DFT results

## Fe₂Ni (space group #227)
PET-OMat-S (machine-learned potential) results
remark: without LO-TO splitting
ω_max(Γ): 410 cm^-1

## FeNi₂HgN (space group #123)
SevenNet-l3i5 (machine-learned potential) results
remark: without LO-TO splitting
ω_max(Γ): 479 cm^-1

## antiperovskite Co₃PdN
r2SCAN meta-GGA results
remark: without LO-TO splitting
ω_max(Γ): 607 cm^-1

## ThTeF₂ (space group #59), -0.8% [001] uniaxial strain
HSE06 hybrid DFT results
remark: without LO-TO splitting
ω_max(Γ): 385 cm^-1